At the HSE06 level, rhombohedral MoBiF6 (space group R-3) shows a total magnetic moment per atom of 0.4 Bohr magnetons per atom.
At the r²SCAN+SOC level, MnIrO4 (space group P2/m) (-2% biaxial strain in the (100) plane) (remark: doubtful) shows a total magnetic moment per atom of 0.4 Bohr magnetons per atom.
At the HSE06 level, tetragonal LaMnAl6 (space group P4/mmm) shows a total magnetic moment per atom of 0.4 Bohr magnetons per atom.
According to r2SCAN, tetragonal SrCuCl4 (space group I4/mcm) has a total magnetic moment per atom of 0.2 Bohr magnetons per atom.
At the LDA level, 1T-vanadium diselenide (at a pressure of 1.5 GPa) shows a total magnetic moment per atom of 0.1 Bohr magnetons per atom.
According to BLYP, orthorhombic Fe3CoPtNi7 (space group Pmmm) has a total magnetic moment per atom of 1.3 Bohr magnetons per atom.
At the r2SCAN level, tetragonal BaLaFeTaO6 (space group I-4) shows a total magnetic moment per atom of 0.4 Bohr magnetons per atom.
According to PBEsol, tetragonal Ru5Co3PtNi (space group P4mm) (keeping the Fe5Co3PtNi lattice) (remark: doubtful) has a total magnetic moment per atom of 0.3 Bohr magnetons per atom.
According to LDA, Ba2MnIn2O6 (space group R-3m) has a total magnetic moment per atom of 0.3 Bohr magnetons per atom.
According to MS-PBEl, Co2Au3In2Bi (space group Pmm2) has a total magnetic moment per atom of 0.4 Bohr magnetons per atom.
At the HSE03 level, ζ-dimanganese nitride (space group Pbcn) (remark: doubtful: it relaxed to a cell whose proportions differ from the given one's by over 8%) shows a total magnetic moment per atom of 3.0 Bohr magnetons per atom.
At the PBE0 level, tetragonal FeTa2O6 (iron(II) tantalate) (space group P4_2/mnm) shows a total magnetic moment per atom of 0.4 Bohr magnetons per atom.
At the LDA level, monoclinic CrPS3 (space group C2/m) shows a total magnetic moment per atom of 0.6 Bohr magnetons per atom.
At the HSE06 level, hexagonal Mn3Sn (space group P63/mmc) (at 2 GPa) shows a total magnetic moment per atom of 3.1 Bohr magnetons per atom.
According to OFR2, cubic CoV (space group Pm-3m) (-0.5% uniaxial deformation along [110]) has a total magnetic moment per atom of 1.0 Bohr magnetons per atom.
According to PBEsol, D022 VPd3 (space group I4/mmm) has a total magnetic moment per atom of 0.1 Bohr magnetons per atom.
According to HSE06, rhombohedral VTi5Al2 (space group R-3m) has a total magnetic moment per atom of 0.5 Bohr magnetons per atom.
According to PBEsol+SOC, orthorhombic Cr2Fe (space group Fmmm) has a total magnetic moment per atom of 0.6 Bohr magnetons per atom.
According to PBEsol+SOC, tetragonal CuAl2O4 (copper aluminate) (space group P-42m) has a total magnetic moment per atom of 0.1 Bohr magnetons per atom.
According to PBEsol, triclinic FeCo2NiPd (space group P-1) (P-1 ordering, 60% unlike pairs) has a total magnetic moment per atom of 1.4 Bohr magnetons per atom.
At the r2SCAN level, CrCo2PdN (space group P4/mmm) (+1.6% uniaxial strain along [001]) shows a total magnetic moment per atom of 1.3 Bohr magnetons per atom.
According to r2SCAN, tetragonal Co4Pt5Ni (space group P4/mmm) (at a pressure of 1.5 GPa) has a total magnetic moment per atom of 1.1 Bohr magnetons per atom.
At the HISS level, cubic TaRuCoGa (space group F-43m) shows a total magnetic moment per atom of 0.2 Bohr magnetons per atom.
According to LDA, cubic SrBaZrVO6 (space group F-43m) has a total magnetic moment per atom of 0.1 Bohr magnetons per atom.